First-principles data

According to r²SCAN+rVV10, the reaction NiI* + Cl* → NiClI(g) at the added Ni atom (originally bonded to 4 Cl) on NiCl2(10-14) carrying one additional NiCl2 formula unit (1.44 nm² surface cell) (remark: not checked against measurements) has an E_des of the etch product of 1.54 eV.
At the HSE06-D3(BJ)//r²SCAN+rVV10 level, the reaction CdI2* → Cd vacancy + CdI2(g) at a top Cd atom (originally bonded to 7 F) on CdF2 surface with (111) orientation (1.50 nm² surface cell) (remark: not checked against measurements; a state may be metastable) shows an E_des of the etch product of 4.28 eV.
According to r²SCAN+rVV10, the reaction Ge(acac)4* + 4 H* (on O) → Ge vacancy holding 4 H + Ge(acac)4(g) at a top Ge atom (originally bonded to 5 O) on bare rutile GeO2(110) (1.43 nm² cell) (remark: not checked against measurements; crowded by its periodic images; sensitive to the slab's thickness) has an E_des of the etch product of 3.39 eV.
At the RPBE//r²SCAN+rVV10 level, the reaction CoCl2(PMe3)2* + 2 H* (on O) → Co vacancy holding 2 H + CoCl2(PMe3)2(g) at a top Co atom (originally bonded to 5 O) on clean CoO(100) surface (1.42 nm² surface cell) (remark: not checked against measurements; a structure isn't fully relaxed; another spin state is close in energy) shows an E_des of the etch product of -0.12 eV.